Simulation summary

| compound | space group | functional | remark | result |
|---|---|---|---|---|
| FeRuB2O6 | R-3, #148 | r²SCAN+U | - | energy relative to the most stable decomposition products 45 meV per atom |
| VSI | C2/m, #12 | r²SCAN+rVV10 | - | energy relative to the most stable decomposition products 27 meV per atom |
| Ga5Ge2Bi | R-3m | DFT (r2SCAN) | - | energy relative to the most stable decomposition products 52 meV per atom; cohesive energy Ec 2.98 eV per atom; total DOS at the Fermi energy 0.02 per eV per atom |
| silver zinc ruthenium oxide (Ag2ZnRuO4) | P-1, #2 | DFT (r2SCAN) | - | energy relative to the most stable decomposition products 16 meV per atom; cohesive energy Ec 4.01 eV per atom |
| BaAlO4 | P1, #1 | DFT (r2SCAN) | - | energy relative to the most stable decomposition products 40 meV per atom; cohesive energy Ec 5.26 eV per atom |
| Ni2Co2SeS7 | P1 | DFT (r2SCAN) | - | energy relative to the most stable decomposition products 23 meV per atom; total DOS at the Fermi energy 0.15 per eV per atom |
| AlGa3Sc2FeCu5O13 | P3m1, #156 | r²SCAN+U | - | energy relative to the most stable decomposition products 67 meV per atom |
| zirconium tin oxide (Zr2SnO6) | P21/c, #14 | r²SCAN+rVV10 | - | energy relative to the most stable decomposition products 45 meV per atom; cohesive energy Ec 6.75 eV per atom |
| MgInAlSiS6 | P31 | DFT (r2SCAN) | - | energy relative to the most stable decomposition products 34 meV per atom |
| molybdenum(III) bromide | Fddd, #70 | r²SCAN+U+rVV10 | - | energy relative to the most stable decomposition products -299 meV per atom |
| titanium ruthenium silicide (Ti2Ru2Si) | P63/mmc, #194 | DFT (r2SCAN) | - | energy relative to the most stable decomposition products 69 meV per atom; cohesive energy Ec 6.15 eV per atom |
| Ta-Nb-Os compound TaNbOs8 | C2, #5 | DFT (r2SCAN) | - | energy relative to the most stable decomposition products 94 meV per atom; cohesive energy Ec 7.91 eV per atom; total DOS at the Fermi energy 0.67 per eV per atom |
| AlInMg2Dy2La2 | P-4m2, #115 | DFT (r2SCAN) | - | energy relative to the most stable decomposition products 21 meV per atom; total DOS at the Fermi energy 0.67 per eV per atom |
| SrZrO3 | R-3m | DFT (r2SCAN) | - | energy relative to the most stable decomposition products 310 meV per atom |
| Ru2Ni2Ac2PbBaO12 | R-3, #148 | DFT (r2SCAN) | - | energy relative to the most stable decomposition products -14 meV per atom |
| Hf-In-Ga compound Hf3In2Ga | I4mm, #107 | DFT (r2SCAN) | - | energy relative to the most stable decomposition products 43 meV per atom; cohesive energy Ec 4.78 eV per atom; total DOS at the Fermi energy 0.49 per eV per atom |
| bismuth platinum oxide (BiPtO4) | P1, #1 | r²SCAN+rVV10 | - | energy relative to the most stable decomposition products 64 meV per atom; cohesive energy Ec 4.28 eV per atom |
| Sn-Bi compound SnBi2 | R-3m, #166 | r²SCAN+rVV10 | with spin-orbit coupling | energy relative to the most stable decomposition products 59 meV per atom |
| vanadium gold phosphide (V2Au3P3) | C2/m, #12 | r²SCAN+rVV10 | - | energy relative to the most stable decomposition products 73 meV per atom; total DOS at the Fermi energy 0.28 per eV per atom |
| La-Rh-Pt-Al compound LaRh2Pt5Al4 | I4/mmm, #139 | DFT (r2SCAN) | with spin-orbit coupling | energy relative to the most stable decomposition products 51 meV per atom |
| Mo-Rh-Cu compound MoRh2Cu | P2/m, #10 | DFT (r2SCAN) | - | energy relative to the most stable decomposition products 31 meV per atom; cohesive energy Ec 5.26 eV per atom |
| Ni2FeRuO6 | R3 | r²SCAN+U | - | energy relative to the most stable decomposition products 19 meV per atom |
| Be3SiB2 | P31, #144 | DFT (r2SCAN) | - | energy relative to the most stable decomposition products 17 meV per atom |
| molybdenum aluminum carbide (MoAl4C3) | R-3m, #166 | DFT (r2SCAN) | - | energy relative to the most stable decomposition products 71 meV per atom; cohesive energy Ec 5.52 eV per atom; total DOS at the Fermi energy 0.16 per eV per atom |